DFT results

At the DFT (r2SCAN) level, Si4O7(OH)2 (P21) shows an electronic permittivity by r2SCAN of 2.23.
According to DFT (r2SCAN), VMnSi4 (P4/mmm) has an energy of formation of -0.3 eV/atom.
At the r2SCAN+U level, Rb2FeI4 (P-1) shows a net moment of 0.0 μB/atom.
According to r2SCAN+rVV10, CrHfF6 (I4/mmm) has a net moment of 0.0 μB/atom.
At the r2SCAN, harmonic level, LiTlMgTe2 (P42/mmc) (element: Tl) shows a lowest optical phonon at Γ (negative if imaginary) by r2SCAN of -18 cm⁻¹, a highest phonon at Γ without the LO shift by r2SCAN of 329 cm⁻¹, a lowest phonon among the waves that double the cell (negative if imaginary) by r2SCAN of -18 cm⁻¹, a most imaginary phonon (negative, or 0 if there is none) by r2SCAN of -18 cm⁻¹ and a top of the phonon spectrum by r2SCAN of 364 cm⁻¹.
According to DFT (PBE), Eu2O2I (I4/mmm) has an energy of formation of -2.7 eV/atom.
According to DFT (r2SCAN), Te4O11F2 (C2) has a density of 6.23 g/cm³ and an energy above competing phases of 41 meV/atom.
According to hybrid DFT (HSE06), BaSrSiO4 (P3m1) has a theoretical band gap of 5.9 eV.